Task: estimate the the study of adsorption in HSE06 (starting from r2SCAN's structures) result for a (0001)-oriented surface of sodium niobium molybdenum oxide Na<sub>2</sub>Nb<sub>4</sub>Mo<sub>2</sub>O<sub>17</sub> [P321, #150] (slab: large).
Answer: E<sub>ads</sub> of OH (HSE06) 2.61 eV

Q: What does the study of adsorption in HSE06 (starting from r2SCAN's structures) give for NiTeO<sub>3</sub>(0001) [R-3, #148] (slab: large)?
A: The E<sub>ads</sub> of OH (HSE06) is 2.16 eV.